Q: What does r2SCAN give for NbSi₃C₄ [R3m]?
A: The density of states within about 0.2 eV of the Fermi level is 0.347 states/eV per atom.

Q: What does PBEsol give for CoNi4 [R-3m]?
A: The density of states within about 0.2 eV of the Fermi level is 1.346 states/eV per atom, the spin polarisation near the Fermi level is -75.49 % and the largest spin moment on one atom is 1.661 μB.

Q: What does r2SCAN give for the Mo-Rh compound Mo₃Rh [Pm3̄n] (under biaxial strain of +0.75% in the (110) plane)?
A: The density of states within about 0.2 eV of the Fermi level is 1.243 states/eV per atom, the energy relative to the unstrained cell is 2.082 meV/atom and the mean in-plane stress, positive in tension is 3.022 GPa.

Q: What does r2SCAN give for the Hf-Rh compound Hf₅Rh [C2/m] (keeping the Ta₅Rh lattice)?
A: The density of states within about 0.2 eV of the Fermi level is 1.069 states/eV per atom.

Task: estimate the r2SCAN+D3(BJ) result for the platinum telluride PtTe [R3̄m] (+2.25% [112̄0]/[11̄00] shear strain).
Answer: density of states within about 0.2 eV of the Fermi level 0.439 states/eV per atom, mean Fermi velocity 8.404 10⁵ m/s, energy relative to the unstrained cell 1.459 meV/atom and shear stress 0.898 GPa

Task: estimate the PBEsol result for the Ru-Co-Pt-Cu compound Ru₂CoPt₄Cu [P4/mmm].
Answer: density of states within about 0.2 eV of the Fermi level 1.168 states/eV per atom, spin polarisation near the Fermi level -6.87 %, largest spin moment on one atom 1.819 μB, orbital moment of the most magnetic element 0.040 μB, shear modulus (Hill average) 118.0 GPa and Young's modulus (Hill average) 308.6 GPa

Task: estimate the PBEsol result for the Nb-Au-Al compound Nb₂AuAl [I4/mmm].
Answer: density of states within about 0.2 eV of the Fermi level 0.710 states/eV per atom, mean Fermi velocity 4.127 10⁵ m/s, shear modulus (Hill average) 45.86 GPa, Young's modulus (Hill average) 126.8 GPa, elastic constant C11 208.1 GPa and elastic constant C12 200.7 GPa

Task: estimate the WC result for Ta6PtAl2 [P-62m].
Answer: density of states within about 0.2 eV of the Fermi level 0.504 states/eV per atom

Task: estimate the rev-vdW-DF2 result for the Pu-Zn compound PuZn₂ [Fd3̄m].
Answer: density of states within about 0.2 eV of the Fermi level 1.783 states/eV per atom, spin polarisation near the Fermi level 72.23 % and largest spin moment on one atom 5.184 μB

Q: What does PBEsol give for Hf₅C₄As [Immm]?
A: The density of states within about 0.2 eV of the Fermi level is 0.179 states/eV per atom, the shear modulus (Hill average) is 154.3 GPa, the Young's modulus (Hill average) is 372.2 GPa, the Poisson's ratio (Hill average) is 0.207, the longitudinal speed of sound in a polycrystal is 5.804 km/s and the transverse speed of sound in a polycrystal is 3.529 km/s.

Task: estimate the mBEEF result for the Sr-Zn-Ga compound SrZnGa₂ [Cmcm].
Answer: density of states within about 0.2 eV of the Fermi level 0.321 states/eV per atom

Task: estimate the PBEsol result for Heusler FeCo₂Ge ((001) in-plane biaxial strain of +2%, no out-of-plane cell relaxation) (remark: doubtful: the average over energy may be far from the value at the Fermi level itself, and can even change the other way).
Answer: density of states within about 0.2 eV of the Fermi level 1.150 states/eV per atom

Q: What does PBEsol give for V6CrGe [Pm-3] (at 6 GPa)?
A: The density of states within about 0.2 eV of the Fermi level is 0.795 states/eV per atom.

Task: estimate the LAK result for the Cu-Al compound Cu₄Al [R3̄m] (+1.8% [0001]/[112̄0] shear strain).
Answer: density of states within about 0.2 eV of the Fermi level 0.301 states/eV per atom

Task: estimate the OFR2 result for the W-Pt compound WPt₄ [I4/m].
Answer: density of states within about 0.2 eV of the Fermi level 0.854 states/eV per atom

Task: estimate the PBEsol result for the ruthenium bismuth aluminum oxide RuBi₂AlO₆ [R3̄].
Answer: density of states within about 0.2 eV of the Fermi level 0.446 states/eV per atom, spin polarisation near the Fermi level -86.11 %, shear modulus (Hill average) 59.24 GPa, Young's modulus (Hill average) 158.2 GPa, largest spin moment on one atom 0.618 μB and Poisson's ratio (Hill average) 0.335

Q: What does HSE06 give for the Sc-Cu-Ga compound ScCuGa₂ [Cmcm]?
A: The density of states within about 0.2 eV of the Fermi level is 0.323 states/eV per atom.

Task: estimate the HSE06 result for the Ru-Ni-Al compound RuNi₃Al₄ [P4/mmm].
Answer: density of states within about 0.2 eV of the Fermi level 0.257 states/eV per atom, shear modulus (Hill average) 97.41 GPa, Young's modulus (Hill average) 248.7 GPa, elastic constant C11 284.2 GPa, elastic constant C12 128.9 GPa and elastic constant C13 144.7 GPa

Task: estimate the rMS-RPBEl result for the hafnium zirconium molybdenum silicide HfZr₃Mo₂Si₄ [Amm2] (under biaxial strain of +2% in the (001) plane).
Answer: density of states within about 0.2 eV of the Fermi level 0.372 states/eV per atom

Q: What does HSE06 give for the Co-Pd-Cu compound Co₄PdCu [P6̄]?
A: The density of states within about 0.2 eV of the Fermi level is 0.363 states/eV per atom, the spin polarisation near the Fermi level is -36.80 % and the largest spin moment on one atom is 2.182 μB.

Q: What does rev-vdW-DF2 give for the titanium tantalum selenide TiTaSe₄ [C2/m]?
A: The density of states within about 0.2 eV of the Fermi level is 0.465 states/eV per atom.

Task: estimate the PBEsol result for the Fe-Al compound Fe₈Al [I4/mmm].
Answer: density of states within about 0.2 eV of the Fermi level 0.966 states/eV per atom and largest spin moment on one atom 2.192 μB

Task: estimate the vdW-DF-C09 result for the La-Cu-Ag-In compound La₄CuAg₂In [R3̄m].
Answer: density of states within about 0.2 eV of the Fermi level 1.054 states/eV per atom

Task: estimate the r2SCAN result for PbGeTe₆ [P4/mmm].
Answer: density of states within about 0.2 eV of the Fermi level 0.380 states/eV per atom